First-principles data

formula  space group  system  method  remark  WF [eV]
Pd5Au4Ag2 (100)  #2  9.5 Å thick  PBEsol  -  5.14
L12 AgCu3 (111)  -  4.3 Å thick  HSE06  doubtful  4.68
AuAgSn2 (010)  #11  4.3 Å thick  HSE06  doubtful: the k-mesh, or the interpolation on it, may be too coarse  4.43
Ru2Ir2Co (11-20)  #160  6.7 Å thick  PBEsol  -  4.60
NbFeNi2 (100)  #139  9.0 Å thick  PBEsol  -  4.41
Fe2Al (001)  #141  22.3 Å thick  HSE06  doubtful  4.52
YMnPdSi2  -  (100)-oriented film, thickness ≈ 8 Å, Cu substituted for the outermost Mn  PBEsol  -  4.21
MnPdTe4  C2/m  (010) surface, 6.0 Å film  HSE06  -  4.85
LaPdGe2 (001)  #63  8.8 Å thick  r²SCAN  -  3.82
Pd3Au3Cu2 (100)  #71  7.8 Å thick  rev-vdW-DF2  -  5.37
RhIn2 (311)  #225  11.4 Å thick  optB88-vdW  -  4.34
WCo3  -  (100)-oriented film, ~8 Å thick ({0001} of the parent hexagonal lattice), outermost Co replaced by Cu  HSE06  -  4.97
Zr4WZn3 (110)  #123  4.7 Å thick  HSE06  -  3.94
MnIrCoAl (110)  #216  10.3 Å thick  MGGAC  -  4.83
RuNi5Al6 (010)  #65  6.1 Å thick  r²SCAN  -  4.89
Sc5Sb4S (110)  #139  8.6 Å thick  SOGGA  -  3.96